{"formula": "monoclinic Ba2VS4", "sg": "P21/m, No. 11", "case": "(010) surface plane, top layer a half layer of S, then Ba2VS2 and 2 S", "xc": "r²SCAN+rVV10", "magnetic moment within the atomic spheres of the uppermost V atoms [μB]": 0.81}
{"formula": "monoclinic Rb2LiVCl6", "sg": "C2/m, No. 12", "case": "(100) surface plane, top layer Rb, then Cl", "xc": "r²SCAN+U", "magnetic moment within the atomic spheres of the uppermost V atoms [μB]": 1.75}
{"formula": "Ni2Ge3O8", "sg": "C2/m", "case": "(001) surface, ending in half a plane of Ge over O", "xc": "r²SCAN+U", "magnetic moment within the atomic spheres of the uppermost Ni atoms [μB]": 1.67}
{"formula": "CaMgNi4", "sg": "F-43m", "case": "(110) surface, ending in half a plane of Ni over CaMgNi2", "xc": "DFT (r2SCAN)", "magnetic moment within the atomic spheres of the uppermost Ni atoms [μB]": 0.52}
{"formula": "Cu(OH)F", "sg": "P21/c", "case": "(010) surface, ending in OH over CuF", "xc": "r²SCAN+rVV10", "magnetic moment within the atomic spheres of the uppermost Cu atoms [μB]": 0.65}
{"formula": "rhombohedral VCo2Ni", "sg": "R-3m, No. 166", "case": "(10-11) surface plane, top layer a half layer of Ni, then 2 Co", "xc": "DFT (r2SCAN)", "magnetic moment within the atomic spheres of the uppermost Co atoms [μB]": 1.68, "magnetic moment within the atomic spheres of the uppermost V atoms [μB]": 1.49}
{"formula": "orthorhombic U2O2Cl5", "sg": "Cmmm, No. 65", "case": "(110) surface plane, top layer Cl, then UO", "xc": "DFT (r2SCAN)", "magnetic moment within the atomic spheres of the uppermost U atoms [μB]": 1.02}
{"formula": "Y2MnS4", "sg": "Cmc21", "case": "(100) surface, ending in Y2MnS4 over Y2MnS4", "xc": "DFT (r2SCAN)", "magnetic moment within the atomic spheres of the uppermost Mn atoms [μB]": 4.14}
{"formula": "triclinic EuGeS3", "sg": "P-1, No. 2", "case": "(001) surface plane, top layer 3 S, then Eu", "xc": "r²SCAN+rVV10", "magnetic moment within the atomic spheres of the uppermost Eu atoms [μB]": 6.85}
{"formula": "orthorhombic MgNi2O3", "sg": "Immm, No. 71", "case": "(103) surface plane, top layer MgNi2O3, then MgNi2O3", "xc": "r²SCAN+U", "magnetic moment within the atomic spheres of the uppermost Ni atoms [μB]": 1.65}
{"formula": "cubic Mg3MnNi2", "sg": "Fd-3m, No. 227", "case": "(111) surface plane, top layer a half layer of Mn, then 3 Mg", "xc": "DFT (r2SCAN)", "magnetic moment within the atomic spheres of the uppermost Mn atoms [μB]": 4.01, "magnetic moment within the atomic spheres of the uppermost Ni atoms [μB]": 0.43}
{"formula": "rhombohedral CaVO2", "sg": "R-3m, No. 166", "case": "(01-15) surface plane, top layer a half layer of O, then a half layer of V, a half layer of O and Ca", "xc": "r²SCAN+U", "magnetic moment within the atomic spheres of the uppermost V atoms [μB]": 1.34}
{"formula": "Ni2FeSe4", "sg": "C2/m", "case": "(20-1) surface, ending in Se over Ni", "xc": "DFT (r2SCAN)", "magnetic moment within the atomic spheres of the uppermost Ni atoms [μB]": 0.80, "magnetic moment within the atomic spheres of the uppermost Fe atoms [μB]": 3.40}
{"formula": "Zr3Cr2Ga6", "sg": "Pmmn", "case": "(011) surface, ending in half a plane of Cr over Ga", "xc": "DFT (r2SCAN)", "magnetic moment within the atomic spheres of the uppermost Cr atoms [μB]": 3.59}
{"formula": "hexagonal MnPtAl", "sg": "P63/mmc, No. 194", "case": "(0001) surface plane, top layer a half layer of Mn, then PtAl", "xc": "DFT (r2SCAN)", "magnetic moment within the atomic spheres of the uppermost Mn atoms [μB]": 4.22}
{"formula": "KCr5S8", "sg": "C2/m", "case": "(91-1) surface, ending in KCr5S8 over KCr5S8", "xc": "DFT (r2SCAN)", "magnetic moment within the atomic spheres of the uppermost Cr atoms [μB]": 2.52}